Simulation summary

intermetallic AuCuAl₄ (100) surface [No. 97], thickness t = 6.2 Å by DFT (PBEsol) → surface energy γ 1.25 J/m2
intermetallic MoNi (110) surface [No. 129], thickness t = 11.1 Å by EAM (force field) → surface energy γ 1.93 J/m2
ordered Cd₀.₆Zn₀.₄S (010) surface [No. 8], thickness t = 6.0 Å by PET-OMAD-S (machine-learned potential) → surface energy γ 0.47 J/m2
ordered In₀.₅Ga₀.₅P₀.₅Sb₀.₅ (11-20) surface [No. 156], thickness t = 8.4 Å by DFT (PBEsol) → surface energy γ 0.50 J/m2
InAuSb₂ (indium gold antimonide) [No. 156], (11-20) slab, thickness t = 6.4 Å by DFT (PBE) (remark: doubtful: it includes the strain energy of another functional's geometry) → surface energy γ 0.17 J/m2
Cd2ZnTe3 [I-4m2], (100) surface, 9.0 Å film by DFT (PBEsol) → surface energy γ 0.29 J/m2
In3TeSeS [P3m1], (11-20) surface, 4.1 Å film by DFT (PBEsol) → surface energy γ 0.27 J/m2
Ga₂CO (11-20) surface [No. 160], thickness t = 6.6 Å by DFT (r2SCAN) → surface energy γ 1.29 J/m2
alpha-PbF2 [Pnma], (010) surface, 9.6 Å film by DFT (r2SCAN) → surface energy γ 0.39 J/m2
ordered SnSe₀.₅Te₀.₅ (100) surface [No. 12], thickness t = 14.2 Å by DFT (PBEsol) → surface energy γ 0.36 J/m2
L12 Au₃Li (111) surface, thickness t = 9.2 Å by DFT (PBEsol) → surface energy γ 1.01 J/m2
pyrite-type PtP₂ (001) surface [No. 205], thickness t = 11.4 Å by PET-OMat-S (machine-learned potential) → surface energy γ 1.35 J/m2